Simulation summary

Compound, Symmetry, Theory, Result
CsMn2Cd2As3, P63/mmc, r2SCAN+rVV10, formation energy -0.41 eV per atom
Eu2BN2I, R-3m, HSE, band gap by HSE06 1.78 eV
hexagonal barium titanium oxide, "P6₃/mmc, hexagonal", G0W0@r2SCAN, excess of the least direct gap over the band gap by G0W0 from r2SCAN 0.00 eV
Cs4Mn3V4O15, R-3, r2SCAN+U, volume 19.6 Å³ per atom
V₂OCl₂, "I4/mmm, tetragonal", r2SCAN+rVV10, density 3.62 g/cm³; cohesive energy 4.82 eV/atom
IrTiNi₂O₆, "R3, rhombohedral", r²SCAN, density 7.50 g/cm³; cohesive energy 5.49 eV/atom; states at Fermi level 0.346 per eV per atom
Rh₂Sb, "Pnma, orthorhombic", r²SCAN, magnetic moment 0.00 μB per atom
Cu₂CsF₅, "C2/c, monoclinic", r²SCAN, largest atomic moment 0.74 μB; magnetisation 0.00 T; lead of parallel spins over the best other order -49 meV per magnetic atom